Computed values

amorphous InGaZnO4 with 6.9 OH per nm², reaction O-H* + SiCl4 → O-SiCl3* + HCl (first ligand exchange), 1.16 nm² cell by r²SCAN+rVV10 (remark: one patch of a glass that a learned potential made) -> energy of the slab's highest occupied state with respect to vacuum after reaction and desorption of any gaseous byproduct -6.06 eV, position of the reacted slab's lowest empty electronic state relative to E_vac after release of any product gas -4.24 eV, shift in the cell's dipole toward the vacuum after the step and purge of any gaseous product, referenced to the pre-step surface -0.17 e Å
β-Si3N4(0001) with 6.0 NH2 and 6.0 NH per nm², etch step (*N)2(*NH)HfF + H2O(g) → (*N)2HfF(OH)···*NH2 (H2O adding across the Hf-N back bond (to *NH); Hf in place of the reacting Si atom; the site also has a dative bond to *NH), 1.50 nm² cell by r²SCAN+rVV10 -> highest occupied level of the slab relative to the vacuum level before reaction -4.55 eV, slab LUMO energy vs. vacuum before the reaction step -0.70 eV, out-of-plane dipole change per cell at the transition state (relative to the surface before reaction, positive outwards) -0.04 e Å
amorphous HfO2 surface with an OH density of 6.7 nm⁻², inhibitor layer of (diethylamino)trimethylsilane (bound by SiMe3(NEt2) + H* → SiC3H9* + C4H11N), 1.19 nm² cell, 0.8 molecules per nm² by r²SCAN+rVV10 (remark: one patch of a glass that a learned potential made) -> absolute energy of the slab's highest occupied level (vs. vacuum) -5.68 eV, lowest unoccupied level of the slab relative to vacuum -1.40 eV
4H-SiC(000-1) surface covered with H atoms, reaction SiH3(g) + H* → SiH4(g) (abstraction by a radical) at a surface C atom, 0.98 nm² cell by r²SCAN+rVV10 (remark: its k-points omit Γ, so the gap may be too wide) -> highest occupied level of the slab relative to the vacuum level before the reaction -4.18 eV, energy of the slab's lowest unoccupied state relative to the vacuum level before reaction -0.94 eV, energy of the slab's highest occupied state with respect to vacuum after reaction and desorption of any gaseous byproduct -4.28 eV